Computed values

gas-phase ion-pair formation e⁻ + RhCp(CO)(PF3) → RhCp(CO)⁺ + PF3⁻ + e⁻ by r²SCAN-D4//ωB97X-D3(BJ) (remark: not checked against measurements) -> thermochemical threshold energy at 0 K 9.55 eV
fragmentation of gaseous SiCl(OH) into SiCl and OH⁻ upon electron capture by ωB97M-V//ωB97X-D3(BJ) (remark: not checked against measurements) -> thermochemical threshold energy at 0 K 3.67 eV
gas-phase dissociative ionization e⁻ + HNEtMe → NHEt + CH3⁺ + 2 e⁻, parent molecule: ethylmethylamine by PBE0-D3(BJ)//ωB97X-D3(BJ) -> thermochemical threshold energy at 0 K 13.32 eV
ionizing collision of an electron with a free SbF₅ molecule producing SbF₄ + F⁺ + 2e by r²SCAN-D4//ωB97X-D3(BJ) (remark: not checked against measurements) -> thermochemical threshold energy at 0 K 21.67 eV
the gas-phase dissociative electron attachment e⁻ + MnS → Mn + S⁻ by ωB97M-V//ωB97X-D3(BJ) (remark: not checked against measurements) -> thermochemical threshold energy at 0 K 0.59 eV
electron ionization of gaseous TiF(OH) with neutral loss of TiF to leave OH⁺ and 2 free electrons by CCSD(T)//ωB97X-D3(BJ) (remark: not checked against measurements) -> thermochemical threshold energy at 0 K 18.37 eV
the gas-phase dissociative ionization e⁻ + SiH2Cl2 → SiH2Cl + Cl⁺ + 2 e⁻ by r²SCAN-D4//ωB97X-D3(BJ) (remark: not checked against measurements) -> thermochemical threshold energy at 0 K 17.63 eV
electron-impact cracking of CF₃CH=CF₂ gas to F⁺ + CF₂CHCF₂ + 2e⁻, parent molecule: 1,1,3,3,3-pentafluoropropene by ωB97M-V//ωB97X-D3(BJ) -> thermochemical threshold energy at 0 K 22.46 eV
gas-phase dissociative ionization e⁻ + AlH2(NMe3) → AlH2⁺ + NMe3 + 2 e⁻ by r²SCAN-D4//ωB97X-D3(BJ) (remark: not checked against measurements) -> thermochemical threshold energy at 0 K 8.51 eV
electron-impact cracking of AlH₂Cl gas to AlHCl⁺ + H + 2e⁻ by B2GP-PLYP-D3(BJ)//ωB97X-D3(BJ) (remark: not checked against measurements) -> thermochemical threshold energy at 0 K 10.88 eV
electron-impact cracking of NbF₄ gas to NbF₃⁺ + F + 2e⁻ by r²SCAN-D4//ωB97X-D3(BJ) (remark: not checked against measurements) -> thermochemical threshold energy at 0 K 14.01 eV
gas-phase negative ion formation via e⁻ + ZrCl₄(C₂H₄) → ZrCl₃(C₂H₄) + Cl⁻ by r²SCAN-D4//ωB97X-D3(BJ) (remark: not checked against measurements) -> thermochemical threshold energy at 0 K 0.34 eV
gas-phase dissociative electron attachment e⁻ + PbMe → Pb + CH3⁻ by CCSD(T)//ωB97X-D3(BJ) (remark: not checked against measurements; an atom's spin-orbit lowering may be too small) -> thermochemical threshold energy at 0 K 1.53 eV
the gas-phase ion-pair formation e⁻ + RuCl3(NH2) → RuCl2(NH2)⁺ + Cl⁻ + e⁻ by CCSD(T)//ωB97X-D3(BJ) (remark: not checked against measurements; some of this molecule's thresholds have a large triples correction) -> thermochemical threshold energy at 0 K 7.73 eV
gas-phase ion-pair formation e⁻ + Ta(NtBu)Cl3 → TaCl3⁻ + NtBu⁺ (rearranged) + e⁻ by B2GP-PLYP-D3(BJ)//ωB97X-D3(BJ) (remark: not checked against measurements; the double hybrid and the other functionals disagree; a ground state's spin is unsure) -> thermochemical threshold energy at 0 K 11.41 eV
electron-induced dipolar dissociation of gaseous SiOBr into O⁻ and SiBr⁺ by r²SCAN-D4//ωB97X-D3(BJ) (remark: not checked against measurements) -> thermochemical threshold energy at 0 K 11.75 eV